Simulation summary

[HSE06] B_Si + H near the SiO2/Si(001) interface, located in Si, interface 1 at a distance of 0.6 Å (remark: one site in one model): integrated spin density in charge state -2 = 0.00 Bohr magnetons
[HSE06] near-interface Sn_In in an a-Al2O3/a-In3GaZn2O8 stack, site in the amorphous In3GaZn2O8 film, 6.6 Å off interface 1, CN = 6 (O) (remark: one site in one model): integrated spin density in charge state +1 = 0.00 Bohr magnetons, distance from the Sn atom to its nearest bonded neighbor, O, in the +1 charge state = 2.033 Å, net atomic charge on the Sn atom from IAO population analysis, charge state +1 = 1.71 e